[optB86b-vdW] (11-20)-oriented CN2O2Y2 surface in P-3m1, No. 164, film 7.4 angstroms in thickness (remark: doubtful: it includes the strain energy of another functional's geometry): surface energy = 1.2 J/m²
[HSEsol] (10-10)-oriented AlMgY4Zn2 surface in R-3m, No. 166, film 7.3 angstroms in thickness (remark: doubtful: it includes the strain energy of another functional's geometry): surface energy = 1.3 J/m²
[DFT (r2SCAN)] (1 0 0)-oriented Fe5Mn2 surface in P-1, No. 2, film 8.7 angstroms in thickness: surface energy = 2.4 J/m²
[hybrid DFT (HSE06)] (1 0 0)-oriented Pd2PtSn2 surface in Cmc2_1, No. 36, film 8.6 angstroms in thickness (remark: doubtful: it includes the strain energy of another functional's geometry): surface energy = 1.3 J/m²
[PET-OMat-S (machine-learned potential)] (1 1 0)-oriented AlCuIrNi surface in F-43m, No. 216, film 6.2 angstroms in thickness (remark: doubtful: the cell's symmetry or starting geometry may have kept it from a lower structure): surface energy = 1.9 J/m²
[DFT (r2SCAN)] (1 0 0)-oriented Mg3Pt7 surface in C2/m, No. 12, film 20.8 angstroms in thickness: surface energy = 1.5 J/m²
[DFT (LDA)] (1 1 0)-oriented N2ScZr surface in P4/mmm, No. 123, film 6.8 angstroms in thickness (remark: doubtful: it includes the strain energy of another functional's geometry): surface energy = 1.8 J/m²
[HSE12] (0 1 0)-oriented F5InTi surface in Imm2, No. 44, film 13.4 angstroms in thickness (remark: doubtful: it includes the strain energy of another functional's geometry): surface energy = 0.1 J/m²
[DFT (PBEsol)] (10-10)-oriented Ge2La3PdSn3 surface in P-62m, No. 189, film 19.8 angstroms in thickness (remark: doubtful: the reference from which the result counts may be unsound): surface energy = 0.8 J/m²
[PET-OMat-S (machine-learned potential)] (0 0 1)-oriented orthorhombic CoGeMn surface, film 7.0 angstroms in thickness: surface energy = 2.1 J/m²
[HSEsol+SOC] Cu2GeSSe2 in Cmc21, (100) surface, 17.3 Å film (remark: doubtful: it includes the strain energy of another functional's geometry): surface energy = 0.2 J/m²
[PET-MAD-S 1.6 (machine-learned potential)] (1 0 0)-oriented Ca2IrPdZn surface in Imm2, No. 44, film 8.3 angstroms in thickness: surface energy = 1.2 J/m²